Si vacancy near the SiO$_2$/4H-SiC(1$\bar{1}$00) interface, 4H-SiC side of interface 2, depth 5.6 Å, site with 4 C neighbors
functional: HSE06 hybrid DFT
remark: one site in one model; the defect moves or rebonds away from this site; this method missed its lab check
transition level above valence band of 4H-SiC (+2/+1): 1.28 eV
transition level below conduction band of 4H-SiC (+2/+1): 1.85 eV
transition level above valence band of amorphous SiO2 (+2/+1): 3.77 eV
transition level below conduction band of amorphous SiO2 (+2/+1): 3.70 eV
transition level above valence band of 4H-SiC (+1/-1): 2.07 eV
transition level below conduction band of 4H-SiC (+1/-1): 1.07 eV

gaseous SnMe3(NMe2), name: (dimethylamido)trimethyltin
functional: G0W0@ωB97X-D3(BJ)//ωB97X-D3(BJ)
remark: not checked against measurements
binding energy of occupied level 2 (counted from the highest, with levels of like energy grouped): 10.3 eV
binding energy of occupied level 3 (counted from the highest, with levels of like energy grouped): 10.8 eV
binding energy of occupied level 4 (counted from the highest, with levels of like energy grouped): 12.7 eV
binding energy of occupied level 5 (counted from the highest, with levels of like energy grouped): 13.5 eV
binding energy of occupied level 6 (counted from the highest, with levels of like energy grouped): 13.9 eV
binding energy of occupied level 7 (counted from the highest, with levels of like energy grouped): 14.2 eV

the reaction SiHCl3* → SiHCl2* + Cl* on Si-terminated NiSi2(111) precovered with 1.7 PF3 per nm², 1.15 nm² cell
functional: harmonic transition-state theory on RPBE//rev-vdW-DF2
remark: DFT didn't follow the whole path; the reactant is unbound in this method, so this means little
log10 of the forward rate constant in s⁻¹ (200 °C): 4.5
log10 of the forward rate constant in s⁻¹ (300 °C): 5.8
log10 of the forward rate constant in s⁻¹ (400 °C): 6.8

alpha-tungsten monoboride
functional: r2SCAN meta-GGA
lattice constant a: 3.1287 Å
lattice constant c: 16.8977 Å
lab value: a = 3.1, c = 17 Å (tetragonal)